Computed values

formula & case & theory & remark & initial-state Ga 1s core-level binding energy shift relative to the Ga average in the defect-free film [eV] & initial-state Ga 1s core-level shift (CLS) from the same atom's binding energy in the pristine structure [eV] \\
\hline
amorphous oxide of In and Ga in the atomic ratio 1:2 & Ga atom (neighbours O at 1.75, 1.79 and 1.82 Å; nearest metal Ga at 2.84 Å; 2.15 Å from the defect) at an O vacancy (charge +2; the missing O was bonded to 2 Ga; nearest metals Ga at 2.2 Å, Ga at 2.7 Å, Ga at 2.9 Å, In at 3.4 Å and In at 3.5 Å) & r2SCAN & not checked against measurements; a learned potential made the glass; without the cell's charged background, about 0.2 eV higher per unit of positive charge; with the core hole its sign may differ & 1.11 & 1.51 \\
amorphous Ga-Zn oxide (Ga:Zn = 2:1) & Ga atom (bonded to 4 O; 3.06 Å from the defect) at interstitial H (charge +1; as a hydroxyl; nearest metals Ga at 2.2 Å, Ga at 2.4 Å, Ga at 2.6 Å, Ga at 3.1 Å and Zn at 3.3 Å) & r2SCAN & not checked against measurements; a learned potential made the glass; without the cell's charged background, about 0.2 eV higher per unit of positive charge; with the core hole its sign may differ & -0.12 & 0.27 \\
amorphous oxide of In and Ga in the atomic ratio 2:1 & Ga atom (bonded to 5 O; 3.84 Å from the defect) at an O vacancy (charge +2; the missing O was bonded to 3 In and 1 Ga; nearest metals Ga at 1.8 Å, In at 2.1 Å, In at 2.1 Å, In at 2.6 Å and Ga at 3.8 Å) & r2SCAN & not checked against measurements; a learned potential made the glass; includes a lasting rearrangement of the glass; without the cell's charged background, about 0.2 eV higher per unit of positive charge; with the core hole its sign may differ & -0.25 & 0.17 \\
amorphous In-Ga-Zn oxide (In:Ga:Zn = 1:4:1) & Ga atom (bonded to 4 O; to 5 O without the defect; 3.85 Å from the defect) at an O vacancy (charge +2; the missing O was bonded to 2 Ga and 2 Zn; nearest metals Ga at 2.0 Å, Zn at 2.4 Å, Ga at 2.8 Å, Zn at 2.9 Å and Zn at 3.3 Å) & r2SCAN & not checked against measurements; a learned potential made the glass; without the cell's charged background, about 0.2 eV higher per unit of positive charge; with the core hole its sign may differ & 0.12 & 0.18 \\
amorphous multicomponent oxide with In, Ga and Zn cations in a mole ratio of 1:3:2 & Ga atom (bonded to 4 O; 3.88 Å from the defect) at an O vacancy (charge 0; the missing O was bonded to 1 In and 2 Ga; nearest metals Ga at 1.8 Å, In at 1.8 Å, Ga at 2.8 Å, Ga at 3.3 Å and Zn at 3.3 Å) & r2SCAN & not checked against measurements; a learned potential made the glass; with the core hole its sign may differ & 0.21 & -0.06 \\
amorphous oxide of In and Ga in the atomic ratio 1:5 & Ga atom (bonded to 6 O; 3.27 Å from the defect) at an O vacancy holding two H (charge 0; as two H on metals; the missing O was bonded to 1 In and 2 Ga; nearest metals Ga at 2.0 Å, In at 2.0 Å, Ga at 2.4 Å, Ga at 3.0 Å and Ga at 3.2 Å) & r2SCAN & not checked against measurements; a learned potential made the glass; with the core hole its sign may differ & -0.19 & 0.08 \\
a-Ga$_2$O$_3$ & Ga atom (bonded to 5 O; 2.87 Å from the defect) at interstitial H (charge -1; as H on metal; nearest metals Ga at 1.6 Å, Ga at 2.0 Å, Ga at 2.7 Å, Ga at 2.9 Å and Ga at 2.9 Å) & r2SCAN & not checked against measurements; a learned potential made the glass; usually not the lowest form at this charge; without the cell's charged background, about 0.2 eV higher per unit of positive charge; with the core hole its sign may differ & -0.12 & -0.09 \\
amorphous oxide of Ga and Zn in the atomic ratio 5:1 & Ga atom (bonded to 4 O; 2.32 Å from the defect) at interstitial H (charge +1; as a hydroxyl; nearest metals Ga at 2.3 Å, Zn at 2.4 Å, Zn at 2.8 Å, Ga at 3.0 Å and Ga at 3.3 Å) & r2SCAN & not checked against measurements; a learned potential made the glass; without the cell's charged background, about 0.2 eV higher per unit of positive charge; with the core hole its sign may differ & -0.19 & 0.23 \\
amorphous oxide of Ga and Zn in the atomic ratio 1:2 & Ga atom (bonded to 4 O; 3.33 Å from the defect) at interstitial H (charge -1; as a hydroxyl; nearest metals Zn at 2.4 Å, Zn at 2.6 Å, Zn at 2.6 Å, Zn at 2.6 Å and Zn at 2.7 Å) & r2SCAN & not checked against measurements; a learned potential made the glass; metals trap two of the electrons, and in HSE06 such forms are almost never as stable as charge +1; includes a lasting rearrangement of the glass; without the cell's charged background, about 0.2 eV higher per unit of positive charge; with the core hole its sign may differ & 0.17 & -0.06 \\
amorphous multicomponent oxide with In, Ga and Zn cations in a mole ratio of 3:1:1 & Ga atom (bonded to 4 O; 3.05 Å from the defect) at interstitial H (charge -1; as H on metal; nearest metals Zn at 1.6 Å, In at 2.0 Å, In at 2.7 Å, Ga at 3.1 Å and In at 3.4 Å) & r2SCAN & not checked against measurements; a learned potential made the glass; usually not the lowest form at this charge; without the cell's charged background, about 0.2 eV higher per unit of positive charge; with the core hole its sign may differ & 0.21 & 0.03 \\
amorphous multicomponent oxide with In, Ga and Zn cations in a mole ratio of 3:2:1 & Ga atom (bonded to 5 O; 3.77 Å from the defect) at interstitial H (charge -1; as H on metal; nearest metals In at 1.8 Å, Ga at 2.5 Å, Zn at 2.7 Å, In at 3.0 Å and Ga at 3.1 Å) & r2SCAN & not checked against measurements; a learned potential made the glass; usually not the lowest form at this charge; without the cell's charged background, about 0.2 eV higher per unit of positive charge; with the core hole its sign may differ & 0.00 & -0.07 \\
amorphous multicomponent oxide with In, Ga and Zn cations in a mole ratio of 2:3:1 & Ga atom (bonded to 4 O; 3.97 Å from the defect) at interstitial H (charge -1; as H on metal; nearest metals Zn at 1.6 Å, Zn at 1.8 Å, In at 2.6 Å, Ga at 3.1 Å and Ga at 3.4 Å) & r2SCAN & not checked against measurements; a learned potential made the glass; usually not the lowest form at this charge; includes a lasting rearrangement of the glass; without the cell's charged background, about 0.2 eV higher per unit of positive charge; with the core hole its sign may differ & 0.27 & 0.00 \\
amorphous oxide of In and Ga in the atomic ratio 1:1 & Ga atom (bonded to 5 O; 4.00 Å from the defect) at an O vacancy (charge 0; the missing O was bonded to 1 In and 2 Ga; nearest metals In at 1.3 Å, Ga at 1.6 Å, In at 3.5 Å, Ga at 3.5 Å and Ga at 3.5 Å) & r2SCAN & not checked against measurements; a learned potential made the glass; includes a lasting rearrangement of the glass; with the core hole its sign may differ & 0.29 & -0.14 \\
amorphous multicomponent oxide with In, Ga and Zn cations in a mole ratio of 1:2:1 & Ga atom (bonded to 4 O; 3.33 Å from the defect) at an O vacancy holding one H (charge -1; as H on metal; the missing O was bonded to 1 In and 2 Ga; nearest metals Ga at 1.9 Å, In at 2.0 Å, Ga at 2.5 Å, Zn at 2.7 Å and In at 3.1 Å) & r2SCAN & not checked against measurements; a learned potential made the glass; metals trap two of the electrons, and in HSE06 such forms are almost never as stable as charge +1; includes a lasting rearrangement of the glass; without the cell's charged background, about 0.2 eV higher per unit of positive charge; with the core hole its sign may differ & 0.06 & 0.06 \\
amorphous Ga-Zn oxide (Ga:Zn = 1:5) & Ga atom (bonded to 4 O; to 5 O without the defect; 3.33 Å from the defect) at interstitial H (charge -1; as a hydroxyl; nearest metals Zn at 2.5 Å, Zn at 2.6 Å, Zn at 2.7 Å, Zn at 2.8 Å and Zn at 2.9 Å) & r2SCAN & not checked against measurements; a learned potential made the glass; metals trap two of the electrons, and in HSE06 such forms are almost never as stable as charge +1; includes a lasting rearrangement of the glass; without the cell's charged background, about 0.2 eV higher per unit of positive charge; with the core hole its sign may differ & 0.61 & 0.53 \\
amorphous multicomponent oxide with In, Ga and Zn cations in a mole ratio of 2:1:2 & Ga atom (bonded to 4 O; to 5 O without the defect; 1.89 Å from the defect) at an O vacancy (charge +2; the missing O was bonded to 1 In, 1 Ga and 1 Zn; nearest metals Ga at 1.9 Å, Zn at 2.0 Å, In at 2.6 Å, Ga at 3.3 Å and Ga at 3.3 Å) & r2SCAN & not checked against measurements; a learned potential made the glass; includes a lasting rearrangement of the glass; without the cell's charged background, about 0.2 eV higher per unit of positive charge; with the core hole its sign may differ & -0.07 & 0.11 \\